Simulation summary

We ran r²SCAN+rVV10 on rescaled r²SCAN geometries on one H atom captured by the Al monovacancy in hexagonal V₂AlC (vanadium aluminium carbide) (P6₃/mmc) (hydrogen absorbed from gaseous H₂ at a site bordered by 3 V, counting the cost of creating the vacancy by moving one Al to its elemental phase) (remark: not checked against measurements) and found that its energy of solution ΔE_sol (ZPE not included) is 2.27 eV and its ΔE_sol (with r2SCAN ZPE correction) is 2.33 eV.
When the reaction N(CH3)2* + HCOOH* → HN(CH3)2* + HCOO* on Mo(321) is calculated with rev-vdW-DF2 (remark: this method missed its lab check), the activation barrier with respect to the separately adsorbed reactants is 1.00 eV.
When the reaction Ti(N(CH3)2)2* → Ti(CH3NCH2)(N(CH3)2)* + H* on Si-terminated C54-TiSi2(111) is calculated with harmonic transition-state theory on RPBE//rev-vdW-DF2 (remark: the barrier may be too low, as DFT didn't follow the whole path), the base-10 logarithm of the forward reaction rate constant in s⁻¹ at 200 °C is 2.8, the base-10 logarithm of the forward reaction rate constant in s⁻¹ at 300 °C is 4.5, the base-10 logarithm of the forward reaction rate constant in s⁻¹ at 400 °C is 5.7 and the 300 °C reverse rate constant per site at unit coverages, log10(k/s⁻¹) is 8.3.
When the gas-phase reaction Ti(C5Me5)(OMe)3 + HF → TiF(OMe)3 + C5Me5H is calculated with ωB97M-V//PBE0-D3(BJ) (remark: not checked against measurements), the molar enthalpy of reaction, Δ_rH_m, at 298 K is -38.8 kJ mol⁻¹, the ΔG (298 K, 1 bar) is -56 kJ mol⁻¹, the ΔG (500 K, 1 bar) is -67 kJ mol⁻¹ and the ΔG (700 K, 1 bar) is -77 kJ mol⁻¹.
When Pt in place of one Al atom 4.3 Å below the Al/Rh-terminated RhAl(110) surface is calculated with RPBE on rescaled rev-vdW-DF2 geometries (remark: the same calculation in rev-vdW-DF2 missed its lab check on pure metals), the E_f(Pt_Al) with respect to solid Pt and Al is 2.59 eV.
When Ruᵢ in wurtzite indium mononitride (P6₃mc) is calculated with DD-RSH-CAM (remark: a lower state may be missing; a further charge may be stable; this method missed its lab check), the lowest value of q among the stable charge states is 0.00 e.
When acetic acid adsorbed on bare bixbyite In2O3(111) (intact molecule, surface coverage 0.56 nm^-2) is calculated with ωB97M-V//r²SCAN+rVV10 (remark: at best metastable, as a reacted form is lower in r2SCAN+rVV10), the adsorption energy E_ads (negative = exothermic) is -1.18 eV.
When Be on In's site in ZnInGaO4 (R3m) (ordered model, charge -1, Be relaxed off the site, no free-carrier scattering, 1e20 defects/cm³, 300 K, relaxation-time approximation) is calculated with HSE06 (partly with r²SCAN force constants) + T-matrix and Boltzmann transport (remark: the same calculation in r2SCAN missed its lab check on dopants that give free carriers; the defect's scattering is probably a little low; the real, disordered material conducts heat much less well), the frequency below which phonons contribute 50% of κL is 1.5 THz and the phonon MFP at 50% thermal conductivity accumulation is 230 nm.